Computed values

amorphous In-Ga oxide (In:Ga = 1:1), In atom (bonded to 5 O; 3.52 Å from the defect) at an O vacancy (charge +2; the missing O was bonded to 1 In and 3 Ga; nearest metals In at 2.0 Å, Ga at 2.3 Å, Ga at 2.5 Å, Ga at 2.6 Å and Ga at 2.9 Å) / HSE06 on r2SCAN geometries (remark: such values missed their lab check, which had only other elements; a learned potential made the glass) / ¹¹⁵In nuclear quadrupole coupling constant (C_Q): -277 MHz
amorphous In-Zn oxide (In:Zn = 2:1), In atom (bonded to 6 O; 3.34 Å from the defect) at an O vacancy (charge 0; the missing O was bonded to 3 In and 1 Zn; nearest metals In at 1.7 Å, Zn at 1.8 Å, In at 2.2 Å, In at 3.0 Å and In at 3.3 Å) / HSE06 on r2SCAN geometries (remark: such values missed their lab check, which had only other elements; a learned potential made the glass; it may ionize in a larger cell) / ¹¹⁵In nuclear quadrupole coupling constant (C_Q): 88 MHz
amorphous InGaZnO4, In atom (bonded to 5 O; 2.56 Å from the defect) at an O vacancy holding one H (charge -1; as H on metal; the missing O was bonded to 2 In and 1 Ga; nearest metals Ga at 2.1 Å, Ga at 2.3 Å, In at 2.6 Å, In at 2.8 Å and In at 3.5 Å) / HSE06 on r2SCAN geometries (remark: such values missed their lab check, which had only other elements; a learned potential made the glass; it may ionize in a larger cell; metals trap two of the electrons, and in HSE06 such forms are almost never as stable as charge +1) / ¹¹⁵In nuclear quadrupole coupling constant (C_Q): -260 MHz
amorphous In-Ga-Zn oxide (In:Ga:Zn = 1:1:2), In atom (bonded to 6 O at 2.10 to 2.28 Å) (the lower in coupling of 2 such), defect-free, quenched sample 6 / r²SCAN (remark: such values missed their lab check, which had only other elements; a learned potential made the glass) / ¹¹⁵In nuclear quadrupole coupling constant (C_Q): -118 MHz / EFG asymmetry parameter η: 0.13
In-Ga-Zn oxide (amorphous, 2:1:1 metal atomic ratio), In atom (bonded to 5 O; 3.95 Å from the defect) at an O vacancy holding two H (charge 0; as two H on metals; the missing O was bonded to 2 Ga and 1 Zn; nearest metals Ga at 1.9 Å, Zn at 1.9 Å, Ga at 2.2 Å, Ga at 2.8 Å and In at 3.6 Å) / LAK on r2SCAN geometries (remark: such values missed their lab check, which had only other elements; a learned potential made the glass; includes a lasting rearrangement of the glass) / ¹¹⁵In nuclear quadrupole coupling constant (C_Q): 136 MHz
amorphous In-Ga-Zn oxide (In:Ga:Zn = 2:3:1), In atom (bonded to 6 O at 2.10 to 2.49 Å), defect-free, quenched sample 1 / r2SCAN with semicore states (remark: such values missed their lab check, which had only other elements; a learned potential made the glass) / ¹¹⁵In nuclear quadrupole coupling constant (C_Q): -203 MHz
In-Ga-Zn oxide (amorphous, 4:2:3 metal atomic ratio), In atom (neighbours O at 2.11, 2.11, 2.20, 2.21 and 2.53 Å; H at 1.79 Å; nearest metal Ga at 3.32 Å; 1.79 Å from the defect) at an O vacancy holding one H (charge -1; as H on metal; the missing O was bonded to 3 In; nearest metals In at 1.7 Å, In at 2.1 Å, In at 2.3 Å, Ga at 3.0 Å and Zn at 3.1 Å) / HSE06 on r2SCAN geometries (remark: such values missed their lab check, which had only other elements; a learned potential made the glass; it may ionize in a larger cell; metals trap two of the electrons, and in HSE06 such forms are almost never as stable as charge +1) / ¹¹⁵In nuclear quadrupole coupling constant (C_Q): 315 MHz / EFG asymmetry parameter η: 0.69
amorphous In-Ga oxide (In:Ga = 3:1), In atom (with a share of the trapped electrons; neighbours O at 2.07, 2.22, 2.23 and 2.34 Å; H at 1.70 Å; nearest metal Ga at 2.88 Å; 1.7 Å from the defect) at an O vacancy holding one H (charge -1; as H on metal; the missing O was bonded to 4 In; nearest metals Ga at 1.6 Å, In at 2.2 Å, In at 2.3 Å, In at 2.6 Å and In at 3.7 Å) / HSE06 on r2SCAN geometries (remark: such values missed their lab check, which had only other elements; a learned potential made the glass; it may ionize in a larger cell; metals trap two of the electrons, and in HSE06 such forms are almost never as stable as charge +1) / ¹¹⁵In nuclear quadrupole coupling constant (C_Q): -524 MHz / EFG asymmetry parameter η: 0.45
amorphous In2O3, In atom (neighbours O at 2.08, 2.11, 2.14, 2.16 and 2.24 Å; nearest metal In at 3.27 Å; 2.74 Å from the defect) at interstitial H (charge +1; as a hydroxyl; nearest metals In at 2.7 Å, In at 2.7 Å, In at 2.7 Å, In at 2.8 Å and In at 2.9 Å) / LAK on r2SCAN geometries (remark: such values missed their lab check, which had only other elements; a learned potential made the glass) / ¹¹⁵In nuclear quadrupole coupling constant (C_Q): 80 MHz / EFG asymmetry parameter η: 0.61
In-Ga-Zn oxide (amorphous, 2:1:3 metal atomic ratio), In atom (bonded to 6 O; 3.57 Å from the defect) at an O vacancy holding one H (charge +1; as H on metal; the missing O was bonded to 2 In and 1 Zn; nearest metals Zn at 1.8 Å, In at 2.0 Å, In at 2.3 Å, In at 3.3 Å and Zn at 3.5 Å) / r²SCAN (remark: such values missed their lab check, which had only other elements; a learned potential made the glass) / ¹¹⁵In nuclear quadrupole coupling constant (C_Q): 139 MHz / EFG asymmetry parameter η: 0.83
In-Ga-Zn oxide (amorphous, 5:1:3 metal atomic ratio), In atom (with a share of the trapped electrons; neighbours O at 2.13, 2.23, 2.29, 2.31 and 2.50 Å; nearest metal In at 2.98 Å; 1.99 Å from the defect) at an O vacancy (charge 0; the missing O was bonded to 2 In, 1 Ga and 1 Zn; nearest metals In at 1.6 Å, In at 2.0 Å, Zn at 2.5 Å, Ga at 2.8 Å and Zn at 3.6 Å) / LAK on r2SCAN geometries (remark: such values missed their lab check, which had only other elements; a learned potential made the glass) / ¹¹⁵In nuclear quadrupole coupling constant (C_Q): 165 MHz / EFG asymmetry parameter η: 0.38
amorphous In-Ga-Zn oxide (In:Ga:Zn = 10:1:1), In atom (bonded to 5 O; 3.83 Å from the defect) at an O vacancy (charge +2; the missing O was bonded to 2 In and 1 Ga; nearest metals In at 2.0 Å, In at 2.2 Å, Ga at 2.3 Å, In at 3.6 Å and Zn at 3.8 Å) / r²SCAN (remark: such values missed their lab check, which had only other elements; a learned potential made the glass; includes a lasting rearrangement of the glass) / ¹¹⁵In nuclear quadrupole coupling constant (C_Q): 182 MHz / EFG asymmetry parameter η: 0.42
amorphous In-Zn mixed oxide with a molar In-to-Zn ratio of 1:1, In atom (bonded to 6 O at 2.10 to 2.31 Å), no defects, quench #4 / LAK on r2SCAN geometries (remark: such values missed their lab check, which had only other elements; a learned potential made the glass) / ¹¹⁵In nuclear quadrupole coupling constant (C_Q): 253 MHz
In-Ga-Zn oxide (amorphous, 4:1:1 metal atomic ratio), In atom (bonded to 5 O at 2.08 to 2.21 Å), no defects, quench #2 / r²SCAN (remark: such values missed their lab check, which had only other elements; a learned potential made the glass; the sign means little, as η is near 1) / ¹¹⁵In nuclear quadrupole coupling constant (C_Q): 189 MHz / EFG asymmetry parameter η: 0.97
In-Ga-Zn oxide (amorphous, 1:1:4 metal atomic ratio), In atom (bonded to 6 O at 2.06 to 2.34 Å), no defects, quench #4 / r²SCAN (remark: such values missed their lab check, which had only other elements; a learned potential made the glass) / ¹¹⁵In nuclear quadrupole coupling constant (C_Q): -251 MHz / EFG asymmetry parameter η: 0.73
In-Ga-Zn oxide (amorphous, 3:1:1 metal atomic ratio), In atom (bonded to 6 O; 3.74 Å from the defect) at an O vacancy holding two H (charge +2; as one H on metal and a hydroxyl; the missing O was bonded to 2 In and 2 Zn; nearest metals In at 2.0 Å, Zn at 2.2 Å, In at 2.4 Å, Zn at 2.7 Å and Zn at 3.1 Å) / r²SCAN (remark: such values missed their lab check, which had only other elements; a learned potential made the glass) / ¹¹⁵In nuclear quadrupole coupling constant (C_Q): -272 MHz / EFG asymmetry parameter η: 0.56